Computed values

According to harmonic transition-state theory on optB88-vdW//rev-vdW-DF2, the reaction CH3OH* → CH3O* + H* on N-terminated ε-TaN(10-11) (remark: the same calculation in rev-vdW-DF2 missed its lab check on barriers) has a 200 °C forward rate constant, log10(k/s⁻¹) of 11.5, a 300 °C forward rate constant, log10(k/s⁻¹) of 11.6, a 400 °C forward rate constant, log10(k/s⁻¹) of 11.8, a log10 of the reverse rate coefficient in s⁻¹ per surface site at 300 °C, for unit coverages of the reacting species of -4.6 and a log10 of the reactive sticking coefficient at 300 °C of 0.0.
According to harmonic transition-state theory on optB88-vdW//rev-vdW-DF2, the reaction Ti(CH3CH(CH3)O)3(NH2)* → Ti(CH3CH(CH3)OH)(CH3CH(CH3)O)2(NH)* on N/Ti-terminated TiN(100) (remark: the same calculation in rev-vdW-DF2 missed its lab check on barriers; no saddle, and the path may rise further) has a 200 °C forward rate constant, log10(k/s⁻¹) of -4.0, a 300 °C forward rate constant, log10(k/s⁻¹) of -0.9, a 400 °C forward rate constant, log10(k/s⁻¹) of 1.2 and a decadic logarithm of the backward rate coefficient in s⁻¹ at 300 °C of 13.0.
According to harmonic transition-state theory on r²SCAN+rVV10//rev-vdW-DF2, Zn(N(CH₃)₂)* → Zn* + N(CH₃)₂* on the Mo(110) surface (remark: the same calculation in rev-vdW-DF2 missed its lab check on barriers; the saddle has no imaginary mode on a rigid slab; the barrier may be too low, as DFT didn't follow the whole path) has a 200 °C forward rate constant, log10(k/s⁻¹) of 12.0, a 300 °C forward rate constant, log10(k/s⁻¹) of 12.2, a 400 °C forward rate constant, log10(k/s⁻¹) of 12.4 and a log10 of the reverse rate coefficient in s⁻¹ per surface site at 300 °C, for unit coverages of the reacting species of 7.5.
According to harmonic transition-state theory on RPBE//rev-vdW-DF2, the reaction Ru(tmm)(CO)3* → Ru(CH2C(CH)CH2)(CO)3* + H* on Ru(0001) precovered with 3.8 NH per nm² (1.59 nm² cell, tmm: trimethylenemethane) (remark: an adsorbed state may be short-lived; may be too fast, as any rise to the separated fragments isn't counted) has a 200 °C forward rate constant, log10(k/s⁻¹) of 8.8, a 300 °C forward rate constant, log10(k/s⁻¹) of 9.5 and a 400 °C forward rate constant, log10(k/s⁻¹) of 10.0.
At the harmonic transition-state theory on RPBE//rev-vdW-DF2 level, the reaction CNH2* → CNH* + H* on Si-terminated TiSi(210) (axes b < c < a) shows a 200 °C forward rate constant, log10(k/s⁻¹) of 3.4, a 300 °C forward rate constant, log10(k/s⁻¹) of 5.2, a 400 °C forward rate constant, log10(k/s⁻¹) of 6.4 and a log10 of the reverse rate coefficient in s⁻¹ per surface site at 300 °C, for unit coverages of the reacting species of 7.8.
According to harmonic transition-state theory on r²SCAN+rVV10//rev-vdW-DF2, the reaction SiCH3* + H* → CH4* + Si* on Si-terminated ZrSi2(021) (axes c < a < b) (remark: the same calculation in rev-vdW-DF2 missed its lab check on barriers) has a common logarithm of the rate constant of the forward reaction in s⁻¹ per site, at 200 °C and unit coverages of -13.9, a common logarithm of the rate constant of the forward reaction in s⁻¹ per site, at 300 °C and unit coverages of -9.1, a common logarithm of the rate constant of the forward reaction in s⁻¹ per site, at 400 °C and unit coverages of -5.8 and a log10 of the reverse rate coefficient in s⁻¹ per surface site at 300 °C, for unit coverages of the reacting species of -4.8.
According to harmonic transition-state theory on rev-vdW-DF2, the dissociation of adsorbed CH₂C(O)CCO into adsorbed CHC(O)CCO and H on Ir(211) (remark: this method missed its lab check on barriers) has a 200 °C forward rate constant, log10(k/s⁻¹) of 8.2, a 300 °C forward rate constant, log10(k/s⁻¹) of 9.2, a 400 °C forward rate constant, log10(k/s⁻¹) of 9.9 and a log10 of the reverse rate coefficient in s⁻¹ per surface site at 300 °C, for unit coverages of the reacting species of 6.4.
At the harmonic transition-state theory on rev-vdW-DF2 level, the reaction Ti(N(CH3)2)2* → Ti(N(CH3)2)* + N(CH3)2* on Al-terminated γ-TiAl(110) (remark: this method missed its lab check on barriers) shows a 200 °C forward rate constant, log10(k/s⁻¹) of 0.6, a 300 °C forward rate constant, log10(k/s⁻¹) of 2.7, a 400 °C forward rate constant, log10(k/s⁻¹) of 4.1 and a log10 of the reverse rate coefficient in s⁻¹ per surface site at 300 °C, for unit coverages of the reacting species of 9.5.